Within r2SCAN on HSE06 geometries, a lithium–titanium defect pair (Li_Al–Ti_Al) in wurtzite aluminum nitride (charge 0, spin 1/2, about Cs symmetry, nucleus: N with 3 Al at 1.89 Å and 1 Li at 2.34 Å, with the most spin) (remark: in a test radical the isotropic part was over 25% off the all-electron value) is found to have an isotropic ¹⁴N hyperfine coupling a of 40.7 MHz and an axial ¹⁴N hyperfine coupling b (A∥ = a + 2b) of 32.6 MHz.
Au on Ga's site in wurtzite GaN (P63mc) (charge -1, spin 1/2, about C3v symmetry, nucleus: N with 3 Ga at 1.92 Å and 1 Au at 2.15 Å, 2.15 Å from the atom with the most spin) was studied in DD-PBE0 on HSE06 geometries, where its isotropic ¹⁴N hyperfine coupling a equals 31.1 MHz, its axial ¹⁴N hyperfine coupling b (A∥ = a + 2b) equals 15.6 MHz, its quadrupole coupling eQVzz/h of ¹⁴N equals 2.07 MHz and its net spin on the atom (in its Voronoi cell) equals 0.311 electrons.
Within HSE06, a nitrogen-on-boron antisite defect (N_B) in hexagonal boron nitride (at the measured lattice, charge +1, spin 1/2, about D3h symmetry, nucleus: N with 3 N at 1.38 Å, part of the defect and with the most spin) is found to have an isotropic ¹⁴N hyperfine coupling a of 38.7 MHz, an axial ¹⁴N hyperfine coupling b (A∥ = a + 2b) of 32.6 MHz, a quadrupole coupling eQVzz/h of ¹⁴N of -5.89 MHz, a field-gradient asymmetry η of 0.00, a net spin on the atom (in its Voronoi cell) of 0.470 electrons and a net s spin on the atom (in its PAW sphere) of 0.020 electrons.
Al on Si's site next to Ti on Si's site in beta-Si3N4 (P63/m) (charge 0, spin 1/2, about C1 symmetry, nucleus: N with 3 Si at 1.74 to 1.76 Å, 2.86 Å from the atom with the most spin) was studied in HSE06, where its isotropic ¹⁴N hyperfine coupling a equals 5.72 MHz, its axial ¹⁴N hyperfine coupling b (A∥ = a + 2b) equals 5.35 MHz, its quadrupole coupling eQVzz/h of ¹⁴N equals -1.43 MHz, its field-gradient asymmetry η equals 0.06, its net spin on the atom (in its Voronoi cell) equals 0.093 electrons and its net s spin on the atom (in its PAW sphere) equals 0.003 electrons.